Calculated properties

Calculations on ThCuNO (space group P4/nmm, no. 129) with MACE-MPA-0 (machine-learned potential) yield a C11 of 196.0 GPa, a C12 of 89.15 GPa, a C13 of 98.10 GPa, a C33 of 265.9 GPa and a C44 of -119.3 GPa.

Calculations on TaGaF3 (space group Pm-3m) with SevenNet-l3i5 (machine-learned potential) (remark: doubtful: the cell is unstable against strain in DFT) yield a C11 of 178.2 GPa, a C12 of 43.84 GPa and a C44 of -13.14 GPa.